A sheet of CuSnO2 [P4mm] (4 layers) was studied in DFT-LDA (remark: doubtful), where its DOS within ~0.2 eV of EF equals 0.365 states/eV per atom. Within DFT (PBEsol), the rhombohedral Fe2O3 (10-11) surface [R-3c, rhombohedral] (5.8-Å-thick slab) is found to have a DOS within ~0.2 eV of EF of 0.783 states/eV per atom, a spin polarization near the Fermi level of -49.11 % and a largest local spin magnetic moment μ_spin of 2.417 Bohr magnetons. The (001) surface of Na [Pm-3n] (4.1 Å film) was studied in PW91 (remark: doubtful: it includes the strain energy of another functional's geometry), where its surface energy per unit area equals 0.24 J/m^2. Measurements on Na (bcc, Im-3m) find a mean surface energy of 0.273 J/m² (polycrystal, ultrasonic measurement). A freestanding sheet of trigonal HfSeTe [P3m1, trigonal] (1 ML) was studied in optB88-vdW, where its vacuum work function equals 4.87 eV. Within MACE-MPA-0 (machine-learned potential), Zr3CN2 [P6322] is found to have a bulk elastic modulus of 219 GPa. The (110) surface plane of hafnon (HfSiO4) (7.0-Å-thick slab) was studied in HSE06@PBE, where its calculated minimum direct band gap equals 5.933 eV. Within r2SCAN+D3(BJ), a freestanding sheet of orthorhombic MoTiTe4 [Pmn21, orthorhombic] (1 ML) (remark: doubtful) is found to have a vacuum work function of 5.13 eV. Within DFT (PBE), a freestanding sheet of monoclinic FeNb4Se8 [C2/m, monoclinic] (N = 2 layers) (remark: doubtful) is found to have a calculated band gap of 0.00 eV. Measurements on bulk FeNb4Se8 (P63/mmc) find a band gap of 0 eV (metallic, no gap). Within MACE-MPA-0 (machine-learned potential), In4Ga2P3Sb3 [Pmm2] is found to have a ΔEf of -0.17 eV/atom. trigonal MoNbSSe3 [P3m1, trigonal] was studied in r2SCAN+D3(BJ), where its a equals 3.346 Å and its lattice parameter c equals 25.50 Å. Within rSCAN, Se on the S site (SeS) in rock-salt MgS (1-in-16 replacement) is found to have a calculated maximum gap around the Fermi energy of 3.286 eV and a calculated occupied-unoccupied gap of 3.286 eV. A sheet of Bi5SbTe9 was studied in DFT-LDA, where its electron affinity (EA) equals 4.75 eV. Within LDA+U, the chalcostibite CuSbS2 (100) surface (12.0-Å-thick slab) (remark: doubtful: it includes the strain energy of another functional's geometry) is found to have a surface energy per unit area of 0.58 J/m^2. Bi on the Se site (BiSe) in trigonal WSnS3Se [P3m1, trigonal] (-1% biaxial strain in the (0001) plane, 1/4 doping) was studied in r2SCAN+rVV10 (remark: doubtful: it includes the strain energy of another functional's geometry), where its energy of substitution equals 2.34 eV. A neutral Sb vacancy defect (VSb) (site 2 of 2) in monoclinic SrBaSb4O12 [P2/m, monoclinic] (36-atom supercell) was studied in DFT (PBE), where its total spin moment ms of the cell equals 5 Bohr magnetons and its largest local spin magnetic moment μ_spin equals 0.661 Bohr magnetons. Within DFT (PBE), rhombohedral RbCsClI [R3m, rhombohedral] is found to have a V/N of 48.1 Å3/atom. Within DFT (r2SCAN), a (100)-oriented film of CuAu2Pt3 (slab thickness of about 9 Å, surface indexed in the ordered cell) (remark: doubtful) is found to have a DOS within ~0.2 eV of EF of 0.609 states/eV per atom. monoclinic Pt4SiGe3 [Pm, monoclinic] was studied in DFT (PBEsol), where its DOS within ~0.4 eV of EF equals 0.264 states/eV per atom. Within DFT (PBEsol), the (10-10) surface of Cd3MgZn2O6 [P31m] (5.1 Å film) is found to have a surface energy per unit area of 0.82 J/m^2. Within DFT (PBEsol), baddeleyite TiO2 is found to have a shortest interatomic distance of 1.866 Å. A neutral Cd vacancy in CdHgSSe [R3m] (28-atom cell) was studied in DFT (r2SCAN) (remark: doubtful: the moment doesn't fit the electron count, so bands are partly filled on this k-mesh), where its total spin moment ms of the cell equals 1.249 Bohr magnetons and its largest local spin magnetic moment μ_spin equals 0.160 Bohr magnetons. Within r2SCAN+rVV10, the hexagonal TiAs (11-20) surface [P63/mmc, hexagonal] (5.5-Å-thick slab) is found to have a vacuum work function of 4.44 eV. Within HSE06@PBE, the (110) surface of K2NaAlF6 [Fm-3m] (11.5 Å film) is found to have a calculated band gap of 7.51 eV. A neutral Zr vacancy defect (VZr) in anatase-type ZrO2 (supercell size: 30 atoms, chemical potential limit: O-rich) was studied in SevenNet-l3i5 (machine-learned potential), where its formation energy equals 6.63 eV.